DFT-r2SCAN run on Mn₃GeN (I4/mcm) finished: V_zz at the Ge nucleus = -0.26 ×10²¹ V/m², EFG asymmetry parameter η at the Ge site = 0.00, absolute value of the nuclear quadrupole coupling constant of germanium = 1.24 MHz, highest-frequency Ge NQR line = 0.206 MHz, V_zz at the N nucleus = 0.24 ×10²¹ V/m², EFG asymmetry parameter η at the N site = 0.00